| compound | symmetry | system | theory | result |
|---|---|---|---|---|
| PdO2F | C2221 | -3% isotropic strain within the (010) plane | DFT-PBEsol | density of states within about 0.2 eV of the Fermi energy 0.474 states/eV per atom; strain-induced change in total energy 10.21 meV/atom; average of the two in-plane principal stresses (tension taken as positive) -5.070 GPa |
| Pt | R-3m | +1% isotropic strain within the (0001) plane | DFT (r2SCAN) | density of states within about 0.2 eV of the Fermi energy 1.814 states/eV per atom; mean Fermi velocity ⟨vF⟩ 3.495 10⁵ m/s; strain-induced change in total energy 4.092 meV/atom; average of the two in-plane principal stresses (tension taken as positive) 3.420 GPa |
| ordered Ta0.5Nb0.5Co3 | Pmm2 | - | hybrid DFT (HSE06) | density of states within about 0.2 eV of the Fermi energy 0.417 states/eV per atom; spin polarization around the Fermi energy -14.99 %; largest local magnetic moment (spin contribution) 1.871 μ_B |
| InAl2C | P63/mmc | at 6 GPa | OFR2 | density of states within about 0.2 eV of the Fermi energy 0.130 states/eV per atom |